DFT results

(001) Ni2CuAgF8 surface (Cmmm, orthorhombic), terminated by half a plane of AgF2, with Ni beneath / r2SCAN / γ_surf: 0.62 J/m^2
SrGa2 (P6/mmm), (0001) surface, ending in half a plane of Sr over 2 Ga / r2SCAN / γ_surf: 1.01 J/m^2